Calculations on monoclinic Ba2Fe2Si2C [No. 12] with r²SCAN yield an electric field gradient Vzz at Si of 2.65 ×10²¹ V/m², an EFG asymmetry (Si) of 0.75, an electric field gradient Vzz at C of -3.19 ×10²¹ V/m² and an EFG asymmetry (C) of 0.24.
Calculations on orthorhombic Sc2InAl [No. 65] with r²SCAN yield a spectral reflectance R(λ) at 450 nm of 48 %, a spectral reflectance R(λ) at 550 nm of 48 %, a spectral reflectance R(λ) at 633 nm of 49 % and a spectral reflectance R(λ) at 650 nm of 50 %.
With r2SCAN+rVV10 shifted to the HSE06 gap, we obtain for K3SnIrCl8 [Pmn21] a n (E ∥ a, λ = 589 nm) of 1.84, a refractive index for 589 nm light polarised parallel to the b-axis of 1.94 and a real part of the refractive index for E ∥ c at 589 nm of 1.88.
Calculations on monoclinic Zr3Zn4Sn2 [No. 12] with r²SCAN yield a ħω_p of 2.40 eV, a √⟨v_F²⟩ of 4.75 ×10⁵ m/s, a ρλ of 42.4 ×10⁻¹⁶ Ω m², a minimum plasma frequency of 1.79 eV, a max. plasma freq. of 3.00 eV and a resistivity–mean free path product along the best axis of 29.3 ×10⁻¹⁶ Ω m².
With r2SCAN+rVV10, we obtain for C17H6F4I2N2O [P-1] a computed minimum direct band gap with spin-orbit coupling of 2.00 eV.
With r²SCAN, we obtain for orthorhombic Sc3RhCu [No. 63] an imaginary dielectric function ε2 (interband only) at 0.5 eV of 78, an imaginary dielectric function ε2 (interband only) at 0.75 eV of 57, an imaginary dielectric function ε2 (interband only) at 1 eV of 31, an imaginary dielectric function ε2 (interband only) at 1.25 eV of 22, an imaginary dielectric function ε2 (interband only) at 1.5 eV of 13 and an imaginary dielectric function ε2 (interband only) at 2 eV of 8.7.
With r²SCAN, we obtain for rhombohedral Na4YPu3S8 [No. 166] an energy separation between the spin-up and spin-down valence band maxima of 1.79 eV and an opposite-spin CBM relative to the overall CBM of 0.83 eV.
Calculations on Na2LaNdSe4 [P2/m] with r2SCAN+rVV10 (remark: 4f levels left out) yield a hull distance of 1 meV atom⁻¹ and a D_calc of 4.88 g/cc.
With r²SCAN, we obtain for tetragonal Ta5CrFe4 [No. 123] an average net Bader charge per Ta atom of 0.73 e, an average net Bader charge per Cr atom of -0.30 e and an average net Bader charge per Fe atom of -0.84 e.
Calculations on tetragonal Li2RhF6 [No. 136] with r2SCAN shifted to the HSE06 gap yield a refractive index n (λ → ∞) of 1.70, an ε∞ of 2.90, a real refractive index (589 nm) of 1.81, a birefringence Δn at long wavelengths of 0.050, an optical birefringence at 589 nm of 0.098 and a lowest photon energy with direct absorption coefficient α_dir ≥ 1 μm⁻¹ of 2.24 eV.
With r2SCAN+rVV10 shifted to the HSE06 gap, we obtain for monoclinic C14H10Br2Cu2N4 [No. 14] a refractive index n (λ → ∞) of 2.17, an ε∞ of 4.70, a real refractive index (589 nm) of 2.91, a birefringence Δn at long wavelengths of 0.606, an optical birefringence at 589 nm of 1.423 and a lowest photon energy with direct absorption coefficient α_dir ≥ 1 μm⁻¹ of 1.90 eV.
With r2SCAN+rVV10, we obtain for monoclinic Na3TlCe2Se6 [No. 12] a magnetic moment per atom of 0.00 μB/atom.